Tm2LaNi2Sn7 in Cmmm by PBE => E<sub>f</sub> -0.47 eV atom⁻¹
Na<sub>2</sub>Cu<sub>4</sub>S<sub>3</sub> in C2/m, no. 12 by LDA (remark: doubtful: it includes the strain energy of another functional's geometry) => E<sub>f</sub> -0.58 eV atom⁻¹
SrTi<sub>2</sub>HfO<sub>6</sub> in P4/mmm, no. 123 by PBEsol => E<sub>f</sub> -2.81 eV atom⁻¹
Mg<sub>3</sub>S<sub>2</sub>Se in Cm, no. 8 by vdW-DF2 => E<sub>f</sub> -1.69 eV atom⁻¹
Ni<sub>3</sub>Cu<sub>3</sub>Sn<sub>2</sub> in Pm, no. 6 by rSCAN (remark: doubtful: it includes the strain energy of another functional's geometry) => E<sub>f</sub> -0.06 eV atom⁻¹
Sn<sub>3</sub>Ge<sub>5</sub> in Pm, no. 6 by PET-OMAD-S (machine-learned potential) => E<sub>f</sub> 0.08 eV atom⁻¹
Cs<sub>2</sub>CrOF<sub>4</sub> in Cmcm, no. 63 by PBE+U => E<sub>f</sub> -2.75 eV atom⁻¹
Cu<sub>2</sub>PbO<sub>2</sub> in C2/c, no. 15 by PBE => E<sub>f</sub> -0.67 eV atom⁻¹